## MnAlI3 (space group R-3), (02-21) surface
r²SCAN+U+rVV10 results
E<sub>surf</sub>: 0.08 J/m2

## calcium orthoarsenate (space group C2/c, #15)
r²SCAN results
atomic volume: 12.5 Å³ per atom

## potassium wolframate (space group C2/m, #12)
r²SCAN results
mass density: 4.24 g cm⁻³
decomposition energy ΔE<sub>d</sub> (compound minus competing phases): -105 meV atom⁻¹
cohesive energy E<sub>c</sub>: 5.38 eV atom⁻¹
experiment: density = 4.208 g/cm³ (monoclinic)

## GeO<sub>18</sub>Ta<sub>2</sub>Zr<sub>6</sub> (space group C2/c, #15)
r²SCAN results
mean sound velocity (Debye average): 3.86 km/s
highest acoustic velocity v<sub>max</sub> over all propagation directions: 7.11 km/s
speed of the slowest acoustic mode in its slowest direction: 2.97 km/s
polycrystalline specific acoustic impedance ρv_L: 41.9 MRayl
Cahill minimum thermal conductivity κ<sub>min</sub> at 300 K: 1.18 W m-1 K-1